Simulation summary

At the r²SCAN level, monoclinic B2O3 in Cc, no. 9 shows a formation energy per atom of -2.52 eV/atom. In experiments on B2O3 (amorphous, vitreous), the formation enthalpy is -1252.2 kJ/mol (298 K). According to HSE06, Cs2Hg2I5Br in P1 has a computed band gap Eg of 3.05 eV. At the r2SCAN+rVV10 level, tetragonal Ba2HfS4 in I4/mmm, no. 139 shows a ρ of 5.06 g/cm3 and a cohesive energy Ec of 5.61 eV/atom. According to r²SCAN, MnNiBeGa in F-43m has a ρ of 6.88 g/cm3, a cohesive energy Ec of 3.85 eV/atom and a density of states at the Fermi level of 0.38 per eV per atom. According to r2SCAN+U, tetragonal Mn2GeO6 in P4_2/mnm, no. 136 has a maximum magnetic moment on an individual atom of 2.54 μB, a magnetisation μ0M of 0.00 T and a min(E_non-FM) − EFM of -18 meV per magnetic atom. According to r2SCAN+rVV10, 1T'''-MoS2 has a magnetic moment per atom of 0.00 μB per atom. At the r2SCAN+rVV10 level, orthorhombic CO2 in Cmce, no. 64 shows a magnetic moment per atom of 0.00 μB per atom. At the r²SCAN level, monoclinic Nd2O2(O2) in C2/m, no. 12 shows a ρ of 6.69 g/cm3 and a decomposition energy ΔEd (compound minus competing phases) of -58 meV atom⁻¹.